Simulation summary

TASK run on interstitial oxygen near the interface between amorphous Al2O3 and the underlying amorphous In3GaZn2O8, 2.6 Å into amorphous In3GaZn2O8 from interface 2, bonded to 1 O + 1 Zn at charge +1 and to 1 Ga + 1 In + 1 Zn at charge -2 (remark: one site in one model; one charge is only metastable; the glass itself may hold the carrier; not converged with the cell's size; the same calculation in HSE06 missed its lab check) finished: (+1/0) charge transition level above the VBM of amorphous In3GaZn2O8 = -0.21 eV